{"compound": "ordered In0.5Al0.5P0.5Sb0.5(010) surface", "space_group": "Cc", "system": "thickness t = 17.0 Å", "method": "HISS+SOC", "E_vac − E_VBM [eV]": 5.50}